Relaxed structures from a DFT study of the C vacancy at the Si core of the Frank partial of vacancy type in SiC (P63mc)

They can include metastable forms and reference structures, such as a clean host or a free molecule. Learned potentials proposed many of the starting structures, and made any amorphous part.

The defect in the dipole's cell (C359Si360), relaxed in r2SCAN:
719
Lattice="15.9459 -19.0004 0.0069 16.0182 19.0004 0.1043 0 0 12.3107" pbc="T T T"
C 15.934 -9.078 0.031
Si 19.473 -8.433 0.048
C 21.252 -8.994 0.051
C 14.195 -6.497 0.052
C 19.482 -6.544 0.071
Si 15.982 -5.934 0.069
Si 21.237 -5.86 0.074
C 16.033 -4.062 0.105
C 21.257 -3.993 0.094
C 10.712 -3.712 0.068
Si 17.797 -3.437 0.11
Si 12.551 -3.34 0.104
C 8.989 2.863 0.12
C 24.694 3.092 0.121
C 10.686 5.604 0.117
Si 7.117 5.747 0.066
C 16.003 5.931 0.127
C 21.263 5.86 0.113
Si 12.453 6.376 0.121
Si 17.762 6.575 0.12
C 7.126 7.655 0.064
C 12.465 8.254 0.098
C 17.763 8.467 0.094
Si 10.657 8.684 0.087
Si 15.986 9.08 0.093
C 10.661 10.566 0.065
C 17.876 -1.563 0.151
C 12.694 -1.514 0.188
Si 10.984 -0.873 0.237
Si 16.135 -0.936 0.162
Si 21.369 -0.902 0.153
C 16.128 0.93 0.196
Si 14.391 1.549 0.21
Si 19.544 1.557 0.224
C 14.289 3.409 0.164
C 19.479 3.427 0.16
Si 10.732 3.745 0.155
Si 21.23 4.004 0.151
Si 16.025 4.057 0.155
C 11.046 0.916 0.295
C 21.287 0.931 0.306
Si 9.225 1.022 0.398
Si 6.358 0.231 1.222
C 4.496 -0.357 1.342
C 25.308 0.452 1.338
C 8.001 -3.319 1.406
C 2.631 -2.902 1.441
Si 4.459 -2.306 1.416
Si 0.798 0.322 1.419
Si 27.231 0.496 1.444
C 16.794 -16.755 1.462
C 18.619 -14.201 1.517
C 13.23 -14.057 1.493
Si 15.028 -13.494 1.512
Si 20.407 -13.517 1.546
C 15.036 -11.577 1.542
C 9.72 -11.127 1.519
Si 13.272 -10.847 1.539
C 7.943 -8.389 1.503
Si 11.51 -8.159 1.541
C 6.166 -5.674 1.477
Si 7.971 -5.225 1.463
C 30.904 -0.311 1.529
C 6.351 2.285 1.478
C 27.465 2.471 1.491
Si 2.671 2.877 1.465
Si 29.238 3.009 1.546
Si 14.978 16.752 1.549
C 20.401 -11.587 1.573
Si 18.607 -10.996 1.56
C 18.598 -9.096 1.58
C 13.26 -8.949 1.559
C 23.924 -8.744 1.6
Si 16.829 -8.459 1.577
Si 22.118 -8.301 1.595
C 16.846 -6.569 1.604
C 22.119 -6.432 1.609
C 11.519 -6.274 1.558
Si 18.612 -5.935 1.614
Si 13.339 -5.838 1.593
Si 23.867 -5.703 1.599
C 18.65 -4.061 1.642
C 13.4 -3.988 1.639
C 23.848 -3.882 1.596
Si 15.184 -3.421 1.65
Si 20.401 -3.397 1.641
Si 9.82 -3.014 1.61
Si 25.496 -2.96 1.589
C 29.116 -2.936 1.561
Si 24.236 -1.069 1.555
Si 8.039 3.307 1.632
C 8.028 5.218 1.618
C 23.909 5.638 1.622
Si 25.732 5.961 1.602
Si 9.775 6.098 1.647
C 9.795 7.982 1.629
Si 7.981 8.377 1.605
C 15.119 8.424 1.637
C 20.409 8.397 1.626
Si 23.989 8.72 1.612
Si 13.325 8.943 1.633
Si 18.648 9.082 1.629
C 13.317 10.843 1.608
C 18.638 10.979 1.608
Si 11.508 11.303 1.601
Si 22.201 11.416 1.604
Si 16.855 11.635 1.604
C 11.495 13.22 1.588
C 16.842 13.556 1.581
Si 13.219 14.089 1.578
Si 18.639 14.175 1.575
C 15.28 -1.556 1.699
C 20.497 -1.535 1.683
Si 13.553 -0.918 1.725
Si 18.736 -0.934 1.694
Si 16.962 1.563 1.734
C 11.677 3.32 1.706
C 16.884 3.439 1.697
C 22.022 3.386 1.713
Si 23.797 3.791 1.738
Si 13.406 3.989 1.698
Si 18.625 4.06 1.693
C 13.367 5.841 1.665
C 18.63 5.936 1.663
Si 15.12 6.538 1.661
Si 20.401 6.517 1.651
C 9.953 -1.182 1.804
C 13.57 0.924 1.758
C 18.704 0.931 1.753
Si 11.83 1.505 1.809
Si 22.197 1.562 1.87
C 8.767 -0.071 2.046
C 7.285 -0.56 2.61
Si 24.789 1.505 2.806
Si 7.183 -2.511 2.899
C 1.724 -0.326 2.95
Si 3.571 0.305 2.914
C 14.063 -16.7 2.995
Si 15.887 -16.103 3.008
C 15.915 -14.178 3.043
Si 12.337 -13.371 3.038
Si 8.845 -7.854 3.042
C 8.833 -5.953 3.02
Si 5.314 -4.947 3.007
C 5.348 -3.003 2.966
C 28.076 -0.28 3.035
C 3.591 2.237 2.997
Si 5.407 2.908 3.025
Si 26.59 3.099 3.046
Si 17.713 -13.557 3.06
C 17.715 -11.638 3.092
C 12.351 -11.436 3.067
Si 15.939 -10.974 3.085
Si 21.264 -10.883 3.121
Si 10.623 -10.59 3.058
C 15.934 -9.079 3.108
C 21.253 -8.993 3.129
C 10.594 -8.693 3.07
Si 14.175 -8.376 3.1
Si 19.474 -8.432 3.126
Si 24.797 -8.035 3.14
C 14.196 -6.497 3.128
C 19.483 -6.543 3.149
C 24.8 -6.162 3.137
Si 15.982 -5.933 3.146
Si 10.662 -5.577 3.095
Si 26.52 -5.258 3.133
C 10.711 -3.712 3.145
Si 22.997 -3.301 3.133
C 26.494 -3.325 3.125
Si 28.167 -2.333 3.096
C 23.159 -1.403 3.106
Si 29.976 0.349 3.067
C 5.383 4.872 3.079
C 26.521 5.109 3.124
Si 7.117 5.747 3.144
C 7.126 7.656 3.142
C 23.062 8.22 3.149
C 10.661 10.567 3.142
C 21.299 10.853 3.146
C 15.971 10.983 3.148
Si 14.172 11.554 3.142
Si 19.535 11.591 3.143
C 14.148 13.494 3.121
C 19.528 13.509 3.119
Si 15.93 14.188 3.116
C 15.907 16.116 3.093
Si 17.731 16.75 3.081
Si 21.238 -5.858 3.151
C 16.033 -4.062 3.182
C 21.259 -3.991 3.171
Si 17.797 -3.437 3.187
Si 12.551 -3.34 3.182
C 17.877 -1.563 3.227
Si 16.136 -0.936 3.239
Si 21.37 -0.901 3.223
C 8.989 2.863 3.197
C 14.289 3.409 3.242
C 19.458 3.427 3.242
Si 10.732 3.745 3.233
Si 21.193 4.01 3.245
Si 16.025 4.057 3.234
C 10.686 5.604 3.195
C 16.003 5.931 3.205
C 21.255 5.866 3.197
Si 12.454 6.376 3.199
Si 23.05 6.356 3.153
Si 17.761 6.575 3.199
C 12.465 8.255 3.176
C 17.763 8.467 3.173
Si 10.657 8.684 3.165
Si 21.31 8.966 3.161
Si 15.986 9.08 3.171
C 12.694 -1.514 3.265
Si 10.984 -0.872 3.314
C 16.129 0.93 3.272
Si 14.391 1.549 3.287
Si 19.559 1.558 3.294
C 11.046 0.916 3.373
C 21.325 0.932 3.37
Si 9.225 1.022 3.475
Si 6.358 0.23 4.3
C 4.496 -0.357 4.42
C 25.282 0.516 4.421
C 16.791 -16.756 4.543
Si 7.971 -5.225 4.54
C 8.001 -3.318 4.483
C 2.631 -2.901 4.519
Si 4.459 -2.306 4.493
Si 0.796 0.322 4.499
Si 2.67 2.877 4.544
C 18.618 -14.201 4.595
C 13.225 -14.056 4.573
Si 15.026 -13.495 4.583
Si 20.406 -13.517 4.624
C 15.034 -11.578 4.616
C 9.721 -11.124 4.591
Si 18.606 -10.996 4.637
Si 13.272 -10.846 4.606
C 13.259 -8.948 4.626
C 7.943 -8.388 4.582
Si 11.51 -8.158 4.614
C 11.519 -6.274 4.633
C 6.166 -5.673 4.555
C 29.115 -2.935 4.641
Si 24.228 -1.052 4.598
C 30.902 -0.31 4.611
Si 27.215 0.52 4.568
C 6.351 2.285 4.556
C 27.412 2.483 4.65
Si 29.212 3.012 4.648
Si 23.759 3.862 4.607
Si 14.977 16.752 4.629
C 20.4 -11.587 4.65
C 18.598 -9.096 4.657
C 23.924 -8.743 4.677
Si 16.829 -8.459 4.653
Si 22.119 -8.299 4.672
C 16.846 -6.569 4.681
C 22.121 -6.428 4.687
Si 18.612 -5.935 4.691
Si 13.339 -5.838 4.668
Si 23.869 -5.696 4.676
C 18.65 -4.061 4.719
C 13.4 -3.988 4.716
C 23.852 -3.87 4.672
Si 15.184 -3.421 4.727
Si 20.401 -3.396 4.717
Si 9.82 -3.014 4.687
Si 25.502 -2.946 4.667
Si 8.039 3.307 4.71
C 8.028 5.218 4.696
C 23.893 5.69 4.687
C 13.367 5.841 4.743
C 18.629 5.936 4.744
Si 25.727 5.964 4.675
Si 9.775 6.098 4.725
Si 15.119 6.538 4.74
Si 20.399 6.521 4.734
C 9.795 7.983 4.706
Si 7.98 8.377 4.683
C 15.119 8.424 4.715
C 20.409 8.401 4.707
Si 23.986 8.721 4.691
Si 13.325 8.943 4.71
Si 18.647 9.083 4.708
C 13.316 10.843 4.685
C 18.638 10.98 4.686
Si 11.508 11.303 4.678
Si 22.2 11.418 4.682
Si 16.855 11.635 4.682
C 11.495 13.22 4.664
C 16.842 13.556 4.659
Si 13.219 14.089 4.656
Si 18.639 14.175 4.653
C 15.28 -1.556 4.776
C 20.497 -1.533 4.756
Si 13.553 -0.918 4.802
Si 18.737 -0.934 4.77
C 13.571 0.924 4.835
C 18.71 0.932 4.823
Si 16.965 1.563 4.808
C 11.678 3.32 4.784
C 16.883 3.439 4.78
C 22.016 3.372 4.791
Si 13.407 3.99 4.777
Si 18.622 4.06 4.78
C 9.953 -1.182 4.882
Si 11.83 1.505 4.886
Si 22.178 1.528 4.964
C 8.768 -0.071 5.123
C 7.285 -0.56 5.688
Si 24.47 1.302 5.895
C 5.348 -3.003 6.043
Si 7.183 -2.511 5.977
C 1.724 -0.326 6.028
Si 3.571 0.305 5.992
C 14.056 -16.7 6.081
Si 15.882 -16.102 6.089
C 15.911 -14.176 6.119
Si 17.711 -13.557 6.136
Si 12.377 -13.307 6.117
C 12.378 -11.395 6.148
Si 10.631 -10.582 6.133
C 10.596 -8.688 6.146
Si 8.845 -7.851 6.12
C 8.833 -5.952 6.097
Si 5.314 -4.946 6.085
C 28.071 -0.282 6.121
Si 29.971 0.35 6.149
C 3.591 2.237 6.074
Si 5.407 2.908 6.103
C 24.69 3.121 6.11
C 17.714 -11.638 6.168
Si 15.938 -10.974 6.161
Si 21.264 -10.882 6.198
C 15.933 -9.078 6.184
C 21.252 -8.993 6.206
Si 14.174 -8.376 6.174
Si 19.473 -8.432 6.203
Si 24.797 -8.034 6.217
C 14.195 -6.496 6.203
C 19.483 -6.543 6.226
C 24.8 -6.161 6.214
Si 15.982 -5.933 6.223
Si 21.238 -5.858 6.228
Si 10.662 -5.576 6.172
Si 26.521 -5.259 6.209
C 21.257 -3.99 6.247
C 10.712 -3.712 6.222
Si 22.995 -3.3 6.209
C 26.494 -3.327 6.202
Si 28.165 -2.334 6.177
C 23.16 -1.403 6.18
Si 26.544 3.322 6.16
C 5.383 4.872 6.156
C 26.596 5.24 6.207
Si 7.117 5.747 6.221
Si 23.053 6.348 6.24
C 7.126 7.656 6.219
C 23.065 8.217 6.234
Si 10.657 8.684 6.242
Si 21.312 8.966 6.242
Si 15.986 9.08 6.249
C 10.661 10.567 6.22
C 21.3 10.853 6.225
C 15.971 10.983 6.226
Si 14.172 11.554 6.22
Si 19.535 11.59 6.221
C 14.148 13.494 6.199
C 19.529 13.509 6.197
Si 15.93 14.188 6.194
C 15.907 16.115 6.171
Si 17.731 16.75 6.159
C 16.033 -4.062 6.26
Si 17.797 -3.436 6.265
Si 12.552 -3.34 6.259
C 17.878 -1.562 6.304
C 12.695 -1.514 6.343
Si 16.136 -0.936 6.316
Si 21.361 -0.904 6.304
C 16.131 0.93 6.348
C 8.99 2.863 6.275
C 14.288 3.409 6.322
C 19.468 3.427 6.327
Si 10.732 3.745 6.31
Si 21.215 4.004 6.328
Si 16.024 4.057 6.315
C 10.686 5.604 6.272
C 16.003 5.931 6.284
C 21.258 5.863 6.278
Si 12.454 6.376 6.277
Si 17.761 6.575 6.279
C 12.465 8.255 6.254
C 17.762 8.467 6.252
Si 10.984 -0.873 6.392
Si 14.392 1.549 6.363
Si 19.539 1.556 6.381
C 11.046 0.916 6.45
C 21.276 0.924 6.458
Si 9.226 1.022 6.553
Si 6.359 0.23 7.377
C 4.497 -0.358 7.497
C 25.253 0.482 7.496
C 16.79 -16.755 7.621
C 6.166 -5.672 7.632
Si 7.972 -5.224 7.618
C 8.001 -3.318 7.561
C 2.631 -2.902 7.597
Si 4.46 -2.306 7.571
Si 0.796 0.322 7.576
Si 27.184 0.534 7.627
C 6.352 2.285 7.633
Si 2.669 2.877 7.622
C 18.617 -14.201 7.672
C 13.23 -14.042 7.65
Si 15.03 -13.492 7.664
Si 20.406 -13.517 7.701
C 15.039 -11.574 7.695
C 20.4 -11.587 7.728
C 9.726 -11.102 7.673
Si 18.606 -10.996 7.715
Si 13.283 -10.829 7.689
C 18.597 -9.096 7.735
C 13.263 -8.937 7.708
Si 16.828 -8.459 7.731
C 7.944 -8.385 7.66
Si 22.118 -8.301 7.75
Si 11.511 -8.155 7.692
C 11.519 -6.272 7.711
Si 13.34 -5.838 7.746
C 23.846 -3.879 7.75
Si 25.499 -2.963 7.745
C 29.115 -2.936 7.719
Si 24.228 -1.087 7.689
C 30.901 -0.311 7.688
C 27.359 2.522 7.702
Si 29.187 3.022 7.72
Si 23.87 3.813 7.726
C 11.495 13.219 7.742
C 16.842 13.555 7.737
Si 13.219 14.088 7.734
Si 18.64 14.174 7.73
Si 14.977 16.752 7.706
C 23.924 -8.743 7.755
C 16.845 -6.569 7.758
C 22.119 -6.431 7.764
Si 18.611 -5.935 7.768
Si 23.866 -5.701 7.754
C 18.649 -4.062 7.797
C 13.4 -3.988 7.793
Si 15.185 -3.421 7.805
Si 20.4 -3.399 7.796
Si 9.82 -3.014 7.765
C 20.494 -1.538 7.838
Si 18.734 -0.935 7.85
Si 8.039 3.307 7.787
C 8.028 5.218 7.773
C 23.925 5.655 7.753
C 13.367 5.841 7.821
C 18.631 5.936 7.823
Si 25.75 6.001 7.755
Si 9.775 6.098 7.803
Si 15.119 6.538 7.818
Si 20.403 6.517 7.812
C 9.795 7.983 7.784
Si 7.98 8.377 7.76
C 15.118 8.424 7.793
C 20.41 8.397 7.785
Si 23.99 8.727 7.771
Si 13.325 8.943 7.788
Si 18.649 9.082 7.786
C 13.316 10.843 7.763
C 18.639 10.979 7.764
Si 11.508 11.303 7.756
Si 22.201 11.419 7.76
Si 16.856 11.635 7.76
C 15.281 -1.556 7.853
Si 13.554 -0.918 7.88
C 13.571 0.924 7.912
C 18.696 0.93 7.908
Si 16.958 1.563 7.89
C 11.677 3.32 7.862
C 16.885 3.44 7.859
C 22.088 3.366 7.851
Si 13.405 3.989 7.855
Si 18.627 4.06 7.859
C 9.954 -1.182 7.96
Si 11.831 1.505 7.964
Si 22.166 1.519 8.037
C 8.768 -0.071 8.201
C 7.285 -0.56 8.765
Si 24.477 1.282 8.995
C 14.042 -16.696 9.15
C 5.349 -3.003 9.121
Si 7.183 -2.51 9.055
C 1.726 -0.327 9.103
Si 3.572 0.305 9.068
Si 15.878 -16.101 9.162
C 15.913 -14.175 9.198
Si 17.713 -13.557 9.215
Si 12.38 -13.302 9.196
C 17.716 -11.638 9.247
C 12.381 -11.389 9.224
Si 15.94 -10.972 9.24
Si 10.635 -10.574 9.215
C 10.598 -8.682 9.227
Si 8.846 -7.85 9.199
C 8.833 -5.951 9.176
Si 5.314 -4.946 9.163
C 28.062 -0.271 9.187
Si 29.965 0.352 9.22
C 3.594 2.237 9.15
Si 5.408 2.908 9.18
C 5.383 4.872 9.233
C 15.909 16.114 9.247
Si 17.732 16.749 9.236
Si 21.263 -10.883 9.276
C 15.934 -9.077 9.263
C 21.252 -8.994 9.283
Si 14.176 -8.371 9.256
Si 19.472 -8.433 9.281
Si 24.796 -8.036 9.295
C 14.196 -6.493 9.283
C 19.482 -6.544 9.304
C 24.799 -6.163 9.291
Si 15.982 -5.932 9.301
Si 21.236 -5.86 9.307
Si 10.662 -5.576 9.251
Si 26.521 -5.262 9.288
C 16.033 -4.061 9.338
C 21.255 -3.993 9.327
C 10.712 -3.712 9.3
Si 17.797 -3.437 9.343
Si 12.552 -3.341 9.337
Si 22.994 -3.307 9.29
C 26.495 -3.332 9.28
Si 28.162 -2.334 9.251
C 23.158 -1.41 9.265
C 24.693 3.101 9.265
Si 26.543 3.323 9.26
C 26.598 5.245 9.288
Si 7.117 5.747 9.299
C 21.271 5.855 9.35
Si 23.07 6.33 9.309
C 7.126 7.656 9.297
C 23.073 8.204 9.308
C 12.464 8.254 9.331
C 17.762 8.467 9.329
Si 10.657 8.684 9.32
Si 21.317 8.96 9.317
Si 15.986 9.08 9.327
C 10.661 10.567 9.297
C 21.303 10.85 9.302
C 15.972 10.983 9.303
Si 14.172 11.553 9.297
Si 19.537 11.589 9.299
C 14.149 13.492 9.275
C 19.53 13.508 9.274
Si 15.93 14.186 9.271
C 17.877 -1.563 9.384
C 12.695 -1.515 9.42
Si 16.136 -0.936 9.395
Si 21.361 -0.907 9.384
C 16.127 0.929 9.429
Si 14.39 1.549 9.443
C 8.989 2.863 9.352
C 14.288 3.409 9.399
C 19.491 3.426 9.397
Si 10.732 3.745 9.388
Si 21.249 3.994 9.391
Si 16.023 4.058 9.391
C 10.686 5.604 9.35
C 16.003 5.932 9.361
Si 12.453 6.376 9.354
Si 17.761 6.576 9.356
Si 10.984 -0.873 9.469
C 11.046 0.916 9.528
C 21.275 0.923 9.537
Si 19.539 1.554 9.458
Si 9.226 1.022 9.631
Si 6.359 0.23 10.455
C 8.001 -3.318 10.639
Si 4.46 -2.306 10.649
C 4.497 -0.357 10.575
Si 0.799 0.321 10.649
C 25.263 0.471 10.586
C 16.797 -16.755 10.69
C 18.619 -14.201 10.75
C 13.232 -14.044 10.728
Si 15.031 -13.492 10.743
C 7.943 -8.389 10.738
C 6.166 -5.674 10.71
Si 7.972 -5.225 10.696
C 2.631 -2.902 10.674
Si 27.193 0.526 10.704
C 6.352 2.285 10.711
Si 2.672 2.877 10.695
Si 20.407 -13.517 10.779
C 15.04 -11.574 10.774
C 20.4 -11.587 10.806
C 9.728 -11.105 10.751
Si 18.606 -10.996 10.793
Si 13.283 -10.829 10.768
C 18.597 -9.096 10.813
C 13.263 -8.937 10.788
C 23.924 -8.744 10.832
Si 16.828 -8.459 10.81
Si 22.118 -8.302 10.828
Si 11.511 -8.155 10.774
C 16.845 -6.569 10.837
C 22.118 -6.432 10.842
C 11.519 -6.272 10.791
Si 18.611 -5.935 10.847
Si 13.34 -5.838 10.826
Si 23.866 -5.703 10.832
C 23.846 -3.882 10.829
Si 9.82 -3.014 10.843
Si 25.5 -2.967 10.822
C 29.117 -2.939 10.792
Si 24.23 -1.093 10.775
C 30.906 -0.312 10.758
C 27.366 2.515 10.785
Si 29.194 3.02 10.8
C 23.93 5.645 10.841
Si 25.753 5.997 10.836
Si 7.98 8.377 10.838
Si 23.992 8.72 10.847
C 13.316 10.843 10.841
C 18.64 10.978 10.841
Si 11.508 11.302 10.834
Si 22.202 11.417 10.838
Si 16.856 11.634 10.837
C 11.495 13.218 10.82
C 16.842 13.555 10.814
Si 13.219 14.087 10.81
Si 18.64 14.174 10.808
Si 14.978 16.751 10.78
C 18.65 -4.062 10.876
C 13.4 -3.988 10.872
Si 15.185 -3.421 10.883
Si 20.4 -3.398 10.876
C 15.28 -1.556 10.932
C 20.496 -1.536 10.919
Si 18.735 -0.935 10.928
Si 8.039 3.307 10.865
C 11.676 3.32 10.939
C 16.889 3.44 10.931
C 22.091 3.365 10.941
Si 23.874 3.803 10.863
Si 13.405 3.99 10.932
Si 18.633 4.059 10.927
C 8.028 5.218 10.851
C 13.366 5.841 10.898
C 18.633 5.936 10.896
Si 9.775 6.098 10.88
Si 15.118 6.538 10.895
Si 20.406 6.515 10.883
C 9.795 7.982 10.862
C 15.118 8.424 10.87
C 20.412 8.396 10.859
Si 13.325 8.943 10.866
Si 18.65 9.081 10.862
C 9.954 -1.182 11.037
Si 13.553 -0.918 10.958
C 13.57 0.924 10.991
C 18.698 0.93 10.987
Si 11.83 1.505 11.042
Si 16.959 1.563 10.967
Si 22.176 1.518 11.112
C 8.768 -0.071 11.278
C 7.285 -0.56 11.843
Si 7.183 -2.511 12.132
Si 3.571 0.305 12.146
Si 24.496 1.271 12.094
C 14.078 -16.702 12.212
Si 15.893 -16.102 12.232
Si 5.314 -4.947 12.241
C 5.348 -3.003 12.199
C 1.725 -0.326 12.181
C 28.09 -0.292 12.249
C 3.592 2.237 12.228
C 15.915 -14.176 12.277
Si 17.713 -13.556 12.293
Si 12.378 -13.31 12.273
C 17.715 -11.637 12.325
C 12.378 -11.397 12.3
Si 15.939 -10.974 12.32
Si 10.631 -10.584 12.296
C 10.596 -8.689 12.306
Si 14.175 -8.377 12.337
Si 8.846 -7.852 12.276
C 8.833 -5.952 12.253
Si 10.662 -5.577 12.329
Si 28.17 -2.338 12.323
C 23.165 -1.409 12.349
Si 29.982 0.348 12.291
Si 5.407 2.908 12.258
Si 26.558 3.309 12.349
C 5.383 4.872 12.311
Si 15.93 14.187 12.349
C 15.908 16.115 12.324
Si 17.732 16.75 12.314
Si 21.264 -10.883 12.354
Si 24.797 -8.036 12.373
C 24.8 -6.164 12.37
Si 26.521 -5.261 12.366
Si 22.996 -3.306 12.37
C 26.495 -3.329 12.359
C 26.598 5.232 12.366
Si 23.064 6.322 12.387
C 23.072 8.2 12.385
Si 21.316 8.958 12.394
C 21.302 10.848 12.379
C 15.972 10.983 12.381
Si 14.172 11.554 12.375
Si 19.537 11.588 12.376
C 14.148 13.494 12.353
C 19.529 13.508 12.352
